Simulation summary

[TASK] N on O's site near the interface of amorphous Al2O3 on amorphous InGaZnO4, 0.6 Å into the amorphous InGaZnO4 from interface 2, at a site bonded to 1 Al + 1 Ga + 1 In (remark: one site in one model; the glass itself may hold the carrier; the same calculation in HSE06 missed its lab check): trap energy ET − EV for the 0/-1 transition, with respect to the a-InGaZnO4 valence band = 1.63 eV